a mean-field microkinetic model on RPBE//rev-vdW-DF2 (worse than guessing on published processes) predicts that thermal ALD of Mo on Mo(110) from MoOF4, then Zn(C2H5)2 (doses: 10 Pa for 2 s then 100 Pa for 10 s, with 5 s purges) (remark: this model missed its lab check; no growth of Mo; that may be false, as this functional puts deposition too far uphill) has a net GPC (Mo, 200 °C) of 0.00 atoms/nm² and a net GPC (Mo, 300 °C) of 0.00 atoms/nm².